optB88-vdW on rev-vdW-DF2 geometries run on pristine m-HfO2(001), ordered monolayer of the amine C6H7N (R-NH2 → RNH2*, R = phenyl), 3.79 molecules/nm², 2 per cell (remark: not checked against measurements) finished: monolayer formation energy per molecule from the uncoated substrate and the vapor (negative values favorable) = -1.87 eV
optB88-vdW on rev-vdW-DF2 geometries run on adsorbate-free Cu(111) surface, ordered monolayer of the sulfonic acid C10H5F17O3S (R-SO3H → RSO3* + ½ H2, R = 1H,1H,2H,2H-perfluorodecyl), 3.04 molecules/nm², 1 per cell (remark: not checked against measurements) finished: monolayer formation energy per molecule from the uncoated substrate and the vapor (negative values favorable) = -2.19 eV
optB88-vdW on rev-vdW-DF2 geometries run on pristine α-Al2O3(0001), ordered monolayer of the sulfonic acid C4H10O3S (R-SO3H → RSO3* + H*, R = butyl, H* on a surface anion), 2.56 molecules/nm², 1 per cell (remark: not checked against measurements) finished: monolayer formation energy per molecule from the uncoated substrate and the vapor (negative values favorable) = -3.48 eV
optB88-vdW on rev-vdW-DF2 geometries run on adsorbate-free Mo(110) surface, ordered monolayer of the thiol C12H10S (R-SH → RS* + ½ H2, R = biphenyl-4-yl), 3.58 molecules/nm², 1 per cell (remark: not checked against measurements) finished: monolayer formation energy per molecule from the uncoated substrate and the vapor (negative values favorable) = -3.41 eV
optB88-vdW on rev-vdW-DF2 geometries run on adsorbate-free W(110) surface, ordered monolayer of the thiol C10H5F17S (R-SH → RS* + ½ H2, R = 1H,1H,2H,2H-perfluorodecyl), 2.83 molecules/nm², 1 per cell (remark: not checked against measurements) finished: monolayer formation energy per molecule from the uncoated substrate and the vapor (negative values favorable) = -3.41 eV